Computed values

r2SCAN+rVV10 run on α-quartz SiO2(0001) with 9.7 geminal silanols per nm², reaction O-H* + HfCl4 → O-HfCl3* + HCl (first ligand exchange), lateral cell area of 1.44 nm² finished: Hf-O internuclear distance across the new bond in the optimized product structure = 1.94 Å
r2SCAN+rVV10 run on hydroxylated monoclinic ZrO₂(1̄11) facet bearing 4.5 bridging OH groups per square nanometer, reaction O-H* + HfI4 → O-HfI3* + HI, slab cell with a surface area of 1.33 nm² (remark: other bonds change too) finished: length of the Hf-O bond created by the reaction, measured in the product = 1.95 Å
r2SCAN+rVV10 run on bare β-Ga₂O₃(010) surface, reaction HfCl4 → HfCl3* + Cl* (dissociative adsorption), lateral cell area of 1.37 nm² finished: Hf-O internuclear distance across the new bond in the optimized product structure = 1.96 Å, Cl-Ga internuclear distance across the new bond in the optimized product structure = 2.28 Å
r2SCAN+rVV10 run on amorphous HfO₂ with 6.7 OH/nm², reaction OH* + MeSO3H → O3SMe* + H2O (MeSO3H = methanesulfonic acid), slab cell with a surface area of 1.19 nm² (remark: one patch of a glass that a learned potential made; other bonds change too) finished: length of the Hf-O bond created by the reaction, measured in the product = 2.28 Å
r2SCAN+rVV10 run on amorphous InGaZnO4 with 6.9 OH per nm², reaction O-H* + O-Hf(NEtMe)3* → (O)2Hf(NEtMe)2* + HNEtMe (later ligand exchange; following O-H* + Hf(NEtMe)4 → O-Hf(NEtMe)3* + HNEtMe; the grafted Hf is bonded to two O of the surface), 1.16 nm² cell (remark: may be largely strain; one patch of a glass that a learned potential made; other bonds change too) finished: Hf-O internuclear distance across the new bond in the optimized product structure = 2.17 Å
r2SCAN+rVV10 run on β-Si₃N₄(0001) surface terminated with 6.0 OH nm⁻² and 6.0 NH nm⁻², reaction O-H* + Hf(OtBu)4 → O-Hf(OtBu)3* + tBuOH (Hf(OtBu)4 = tetrakis(tert-butoxo)hafnium), slab cell with a surface area of 1.50 nm² (remark: the slab has a lower form) finished: length of the Hf-O bond created by the reaction, measured in the product = 1.98 Å
r2SCAN+rVV10 run on amorphous Al₂O₃ with 7.2 OH/nm², reaction O-H* + Hf(MeCp)2Me(OMe) → O-Hf(MeCp)2(OMe)* + CH4 (Hf(MeCp)2Me(OMe) = methoxo(methyl)bis(methylcyclopentadienyl)hafnium), slab cell with a surface area of 2.22 nm² (remark: one patch of a glass that a learned potential made; the slab has a lower form) finished: length of the Hf-O bond created by the reaction, measured in the product = 1.94 Å
r2SCAN+rVV10 run on amorphous TiO₂ with 4.1 OH/nm², reaction Hf(MeCp)2Me2 → Hf(MeCp)2Me* + Me* (Hf(MeCp)2Me2 = dimethylbis(methylcyclopentadienyl)hafnium), slab cell with a surface area of 1.46 nm² (remark: one patch of a glass that a learned potential made; the path runs on past a lower product) finished: length of the Hf-O bond created by the reaction, measured in the product = 2.17 Å, length of the C-Ti bond created by the reaction, measured in the product = 2.15 Å
r2SCAN+rVV10 run on a-MoO₃ surface (4.1 OH nm⁻²) representing the native oxide of molybdenum, reaction HfCp2Cl2 → Hf(C5H5)2Cl* + Cl* (HfCp2Cl2 = dichlorobis(cyclopentadienyl)hafnium), slab cell with a surface area of 1.46 nm² (remark: one patch of a glass that a learned potential made) finished: length of the Hf-O bond created by the reaction, measured in the product = 2.06 Å, length of the Cl-Mo bond created by the reaction, measured in the product = 2.34 Å
r2SCAN+rVV10 run on adsorbate-free Cu₂O(111), reaction HfCl4 → HfCl3* + Cl* (dissociative adsorption), lateral cell area of 1.24 nm² (remark: the reference surface relaxed to a lower form) finished: Hf-O internuclear distance across the new bond in the optimized product structure = 1.92 Å, Cl-Cu internuclear distance across the new bond in the optimized product structure = 2.07 Å
r2SCAN+rVV10 run on hydroxylated wurtzite ZnO(0001) (5.6 bridging OH/nm²), reaction O-H* + HfCl4 → O-HfCl3* + HCl, slab cell with a surface area of 1.08 nm² (remark: other bonds change too; the polar slab has an unscreened field) finished: length of the Hf-O bond created by the reaction, measured in the product = 1.84 Å
r2SCAN+rVV10 run on amorphous WO3 with 4.1 OH per nm² (a model of tungsten's native oxide), reaction HfCpCl3 → Hf(C5H5)Cl2* + Cl* (HfCpCl3 = trichloro(cyclopentadienyl)hafnium), 1.46 nm² cell (remark: one patch of a glass that a learned potential made) finished: length of the Hf-O bond created by the reaction, measured in the product = 1.95 Å, length of the Cl-W bond created by the reaction, measured in the product = 2.49 Å
r2SCAN+rVV10 run on La₂O₃ (0001) (hexagonal, hydroxylated, 10.0 OH/nm²), reaction O-H* + O-Hf(NEtMe)3* → (O)2Hf(NEtMe)2* + HNEtMe (later ligand exchange; following O-H* + Hf(NEtMe)4 → O-Hf(NEtMe)3* + HNEtMe; the grafted Hf is bonded to one O and one OH of the surface), lateral cell area of 1.20 nm² finished: Hf-O internuclear distance across the new bond in the optimized product structure = 1.95 Å
r2SCAN+rVV10 run on amorphous Si₂N₂O substrate exposing 1.7 NH₂, 3.4 OH and 3.4 NH sites per square nanometer, reaction O-H* + Hf(NMe2)4 → O-Hf(NMe2)3* + HNMe2 (with further changes of bonds; Hf(NMe2)4 = tetrakis(dimethylamido)hafnium), slab cell with a surface area of 1.18 nm² (remark: its edge-sharing tetrahedra may be unusually reactive; one patch of a glass that a learned potential made; other bonds change too; the slab has a lower form) finished: length of the Hf-O bond created by the reaction, measured in the product = 2.01 Å
r2SCAN+rVV10 run on amorphous Ta2O5 with 4.7 OH per nm², reaction O-H* + Hf(MeCp)2Me(OMe) → O-Hf(MeCp)2Me* + MeOH (Hf(MeCp)2Me(OMe) = methoxo(methyl)bis(methylcyclopentadienyl)hafnium), 1.27 nm² cell (remark: one patch of a glass that a learned potential made; the slab has a lower form) finished: length of the Hf-O bond created by the reaction, measured in the product = 2.04 Å